First-principles data

We ran transition-state theory on rev-vdW-DF2//r2SCAN+rVV10 on H2 adsorbed on amorphous Al2O3 with 7.2 OH per nm², carrying the product of O-H* + Ru(EtCp)2 → O-Ru(EtCp)* + EtCpH (1.11 nm² cell, gas at 10 Pa) (remark: not checked against measurements; one patch of a glass that a learned potential made; the adsorbed molecule has a nearly broken bond; the slab has a lower form) and found that its log10 θ_mol,eq (fractional, non-reactive) at 250 °C is -10.0.
When tetrakis(dimethylamido)hafnium adsorbed on a full inhibitor layer of butylphosphonic acid (bound by BuPO3H2 + OH* → PC4H10O3* + H2O; 3.4 per nm²), less one molecule per cell, on amorphous TiO2 with 4.1 OH/nm² (supercell area 1.46 nm², p_gas = 10 Pa) is calculated with transition-state theory on rev-vdW-DF2//r2SCAN+rVV10 (remark: not checked against measurements; a better pose may have been missed; one patch of a glass that a learned potential made; the adsorbed precursor has a lower state, perhaps behind a barrier; the reference layer relaxed to a lower form; with estimated vibrations), the log10 θ_mol,eq (fractional, non-reactive) at 250 °C is -13.8.
We ran transition-state theory on HSE06-D3(BJ)//r2SCAN+rVV10 on tetrakis(dimethylamido)titanium adsorbed on a full inhibitor layer of bis(dimethylamino)dimethylsilane (bound by SiMe2(NMe2)2 + H* → SiC4H12N* + C2H7N; 2.1 per nm²), less one molecule per cell, on amorphous SiO2 with 4.1 OH/nm² (supercell area 1.45 nm², p_gas = 10 Pa) (remark: not checked against measurements; one patch of a glass that a learned potential made; the reference layer relaxed to a lower form; the slab has a lower form; with estimated vibrations) and found that its log10 θ_mol,eq (fractional, non-reactive) at 250 °C is -7.9.
We ran transition-state theory on optB88-vdW//r2SCAN+rVV10 on H2O adsorbed on a full inhibitor layer of (dimethylamino)trimethylsilane (bound by SiMe3(NMe2) + H* → SiC3H9* + C2H7N; 2.0 per nm²) on OH- and NH-terminated β-Si3N4(0001) (6.0 OH/nm², 6.0 NH/nm²) (supercell area 1.50 nm², p_gas = 10 Pa) (remark: r2SCAN+rVV10 missed its lab check on layers' densities and losses; the slab has a lower form) and found that its log10 θ_mol,eq (fractional, non-reactive) at 250 °C is -8.4.